First-principles data

We ran revPBE on ordered Zn$_{0.5}$Hg$_{0.5}$In$_2$S$_4$ (F$\bar{4}$3m, #216) and found that its atomic volume is 23.6 Å³ per atom.
When BaPtZnGa (R3m, #160) is calculated with PBEsol, the atomic volume is 23.8 Å³ per atom.